Simulation summary

Co5Ge4Ni2 (space group P3m1)
functional: r2SCAN
density of electronic states g(E) within roughly 0.4 eV on either side of the Fermi level: 0.615 states/eV per atom
spin polarisation near the Fermi level: -32.26 %
maximum local spin moment: 1.982 μ_B

Ge8SSeSn4Te10 (space group Cm)
functional: MACE-MPA-0 (machine-learned potential)
ΔH_f: -0.2 eV atom⁻¹

Fe5Sn (space group C2/m)
functional: PBEsol
magnetic moment: 1.9 Bohr magnetons per atom

NiRuSi2Ta2 (space group R3m), neutral silicon self-interstitial, 24-atom supercell, elemental reference states
functional: rSCAN
remark: doubtful: it includes the strain energy of another functional's geometry
ΔE_f: 1.9 eV

AlTa6W5(001) surface (space group Immm), 20.5 Å thick layer
functional: SG4
work function: 4.9 eV

PPdSr(001) surface (space group P2_13), 9.5 Å thick layer
functional: HSE06
density of electronic states g(E) within roughly 0.2 eV on either side of the Fermi level: 0.338 states/eV per atom

GaIn4P5(100) surface (space group I-4m2), 4.1 Å thick layer
functional: HSE06
average nearest-neighbor distance: 2.433 Å
film thickness (nucleus to nucleus): 2.626 Å
smallest interatomic separation: 2.290 Å

La4Fe2AlGaC2 (space group I4/mmm)
functional: LDA+SOC
remark: doubtful: it includes the strain energy of another functional's geometry
alloy formation enthalpy from the P4/mmm parent compounds La2FeGaC and La2FeAlC: 1.428 meV/atom

AlCuSc2 (space group P4/mmm), zirconium substituting for scandium, doped with 2.78% zirconium
functional: r2SCAN
cell length a: 3.241 Å
lattice parameter c: 6.937 Å
mean distance between the dopant and its 13 nearest neighbours: 3.020 Å
lattice volume change on a per-atom basis: -0.151 %

Au7Cu2 (space group P-62m)
functional: PET-OMAD-S (machine-learned potential)
K_0: 162 GPa

V3S2 (space group I4/mmm), sheet, 1 layer
functional: rVV10
remark: doubtful
density of electronic states g(E) within roughly 0.2 eV on either side of the Fermi level: 0.624 states/eV per atom

Au3BaGe (space group C2/m), antimony substituting for germanium, substituted fraction x = 1/6
functional: HSE06
density of electronic states g(E) within roughly 0.4 eV on either side of the Fermi level: 0.359 states/eV per atom